When LaAg4Ga in F-43m is calculated with r2SCAN, the nearest-neighbour spacing d(Ag–Ag) is 2.78 Å, the NN Ag–Ga separation is 3.27 Å and the NN La–Ag separation is 3.28 Å.
When Au4InSb in Cm is calculated with r2SCAN, the NN Au–Sb separation is 2.71 Å, the nearest-neighbour spacing d(Au–Au) is 2.73 Å and the NN Au–In separation is 2.85 Å.
When Co4Ga in P-1 is calculated with r2SCAN, the nearest-neighbour spacing d(Co–Co) is 2.45 Å and the NN Co–Ga separation is 2.50 Å.
We ran r2SCAN on Rh2Pt6Cu in C2/m and found that its NN Pt–Cu separation is 2.68 Å, its nearest-neighbour spacing d(Pt–Pt) is 2.69 Å and its NN Rh–Pt separation is 2.69 Å.
When LaIr2Ge2 in P4/nmm is calculated with r2SCAN, the NN Ir–Ge separation is 2.48 Å and the NN La–Ir separation is 3.26 Å.
When Ni24Ir5 in I-43m is calculated with r2SCAN, the nearest-neighbour spacing d(Ni–Ni) is 2.31 Å and the NN Ni–Ir separation is 2.45 Å.
We ran r2SCAN+rVV10 on EuHI in P4/nmm and found that its NN Eu–H separation is 2.45 Å and its NN Eu–I separation is 3.33 Å.
When TiCrAl in Amm2 is calculated with r2SCAN, the nearest-neighbour spacing d(Cr–Cr) is 2.35 Å, the NN Cr–Al separation is 2.48 Å, the NN Ti–Al separation is 2.88 Å and the NN Ti–Cr separation is 2.90 Å.
We ran r2SCAN on LaAg8Sn3 in P3m1 and found that its nearest-neighbour spacing d(Ag–Ag) is 2.77 Å, its NN Ag–Sn separation is 3.14 Å and its NN La–Ag separation is 3.30 Å.
When RhPtZn in Pm is calculated with r2SCAN, the NN Pt–Zn separation is 2.59 Å and the NN Rh–Zn separation is 2.62 Å.
We ran r2SCAN on Sr2Ni3IrSn4 in P-4m2 and found that its NN Ni–Sn separation is 2.59 Å, its NN Ir–Sn separation is 2.62 Å and its NN Sr–Sn separation is 3.38 Å.
When YSc4Ni5 in P4/mmm is calculated with r2SCAN, the NN Sc–Ni separation is 2.67 Å and the NN Y–Ni separation is 2.95 Å.
We ran r2SCAN on Mn4GeS8 in F222 and found that its NN Mn–S separation is 2.26 Å and its NN Ge–S separation is 2.27 Å.
When BaSrPuN3 in C2/c is calculated with r2SCAN, the NN Pu–N separation is 2.13 Å, the NN Sr–N separation is 2.51 Å and the NN Ba–N separation is 3.04 Å.
We ran r2SCAN+U on Ce3Th2O9 in Cm and found that its NN Ce–O separation is 2.24 Å and its NN Th–O separation is 2.37 Å.
We ran r2SCAN on La2PdPt3Sn4 in P-4m2 and found that its NN Pt–Sn separation is 2.62 Å, its NN Pd–Sn separation is 2.67 Å and its NN La–Pd separation is 3.48 Å.
When SrNi4C in P6/mmm is calculated with r2SCAN, the NN Ni–C separation is 1.96 Å, the nearest-neighbour spacing d(Ni–Ni) is 2.53 Å and the NN Sr–Ni separation is 2.87 Å.
We ran r2SCAN on Ba5AgP in P21/m and found that its NN Ba–P separation is 3.22 Å and its NN Ba–Ag separation is 3.45 Å.
We ran r2SCAN on Ti3SnN2 in P63/mmc and found that its NN Ti–N separation is 2.09 Å and its NN Ti–Sn separation is 2.92 Å.
We ran r2SCAN on Ta4Nb2Ga3C3 in C2/c and found that its NN Ta–C separation is 2.17 Å, its NN Nb–C separation is 2.19 Å and its NN Ta–Ga separation is 2.81 Å.
When HfFe4As2 in P42/mnm is calculated with r2SCAN, the NN Fe–As separation is 2.38 Å and the NN Hf–As separation is 2.85 Å.
We ran r2SCAN on La2Ag4InGa3 in P-4m2 and found that its NN Ag–Ga separation is 2.54 Å, its NN Ag–In separation is 2.73 Å and its NN La–Ga separation is 3.38 Å.
We ran r2SCAN on HfZrTiNi2Pd2As4 in Pm and found that its NN Ni–As separation is 2.37 Å, its NN Ti–As separation is 2.49 Å, its NN Pd–As separation is 2.50 Å, its NN Hf–As separation is 2.72 Å and its NN Zr–As separation is 2.74 Å.
We ran r2SCAN+rVV10 on NiPt3Te8 in C2/m and found that its NN Ni–Te separation is 2.62 Å and its NN Pt–Te separation is 2.68 Å.
We ran r2SCAN on Pd7AuGa2 in I4/mmm and found that its NN Pd–Ga separation is 2.48 Å, its NN Pd–Au separation is 2.82 Å and its nearest-neighbour spacing d(Pd–Pd) is 2.82 Å.
When CsBeAsO4 in Pna21 is calculated with r2SCAN, the NN Be–O separation is 1.63 Å, the NN As–O separation is 1.67 Å and the NN Cs–O separation is 3.03 Å.
When Y2PdCu3Ga4 in P-4m2 is calculated with r2SCAN, the NN Cu–Ga separation is 2.37 Å, the NN Pd–Ga separation is 2.47 Å and the NN Y–Cu separation is 3.12 Å.
We ran r2SCAN+rVV10 on K2Hg2HfI6 in C2/m and found that its NN Hf–I separation is 2.85 Å, its NN K–I separation is 3.44 Å and its NN Hg–I separation is 3.66 Å.
We ran r2SCAN on MnFe4 in I4/m and found that its nearest-neighbour spacing d(Fe–Fe) is 2.46 Å and its NN Mn–Fe separation is 2.60 Å.
We ran r2SCAN on CaScCu2Ga2 in P-3m1 and found that its NN Cu–Ga separation is 2.48 Å, its NN Sc–Cu separation is 2.82 Å and its NN Ca–Ga separation is 3.23 Å.
When LiAcMgPt2 in I-4m2 is calculated with r2SCAN, the NN Li–Pt separation is 2.69 Å, the NN Mg–Pt separation is 2.69 Å and the NN Ac–Pt separation is 3.22 Å.
We ran r2SCAN on Ca3Au4Bi in R-3m and found that its NN Ca–Au separation is 2.98 Å and its NN Au–Bi separation is 3.18 Å.